Calculated properties

Formula & System & Theory & Remark & Result \\
\hline
a-Si:H (10% H, H12Si108 cell) & reaction Si-Si + H2 → Si-H + H-Si of one molecule with one Si-Si bond, at one 2.44 Å bond picked as typical, with the attacked Si bonded to 4 Si, and the leaving Si to 4 Si at angles of 99°, 107° and 132° to the bond, in the product & r2SCAN+rVV10 & a learned potential made the glass & distance between the attacked and leaving Si atoms 3.64 angstrom; separation between the Si under attack and the incoming molecule's attacking H 1.51 angstrom; distance between the molecule's attacking and transferred hydrogen atoms 1.78 angstrom; leaving Si–transferred H separation 1.48 angstrom \\
Si40C44H60 model of a-SiC:H at 42 at% H & reaction Si-Si + NH3 → Si-NH2 + H-Si of one molecule with one Si-Si bond, at one 2.21 Å bond picked as typical, with the attacked Si bonded to 1 H, 2 C and 1 Si, and the leaving Si to 3 C and 1 Si at angles of 88°, 100° and 115° to the bond, with the molecule beside it, before it reacts & r2SCAN+rVV10 & the glass is a bond-switching model & distance between the attacked and leaving Si atoms 2.21 angstrom; internuclear distance r between the attacked silicon and the nitrogen of the attacking molecule 4.12 angstrom; N–H distance (N from the molecule, H the transferred atom) 1.02 angstrom; leaving Si–transferred H separation 4.34 angstrom \\
a-SiOₓ (x = 1.5, Si44O66 model) & reaction Si-Si + HF → Si-F + H-Si of one molecule with one Si-Si bond, at one 2.37 Å bond picked for a low product, with the attacked Si bonded to 3 O and 1 Si, and the leaving Si to 2 O and 2 Si at angles of 99°, 109° and 117° to the bond, with the molecule beside it, before it reacts & r2SCAN+rVV10 & the glass is a bond-switching model & distance between the attacked and leaving Si atoms 2.37 angstrom; internuclear distance r between the attacked silicon and the fluorine of the attacking molecule 3.36 angstrom; F–H distance (F from the molecule, H the transferred atom) 0.97 angstrom; leaving Si–transferred H separation 4.14 angstrom \\